Computed values

rhombohedral InSbSeTe2 [R3m, #160], at 4 GPa | r2SCAN+D3(BJ) | average volume per atom 27.4 A^3/atom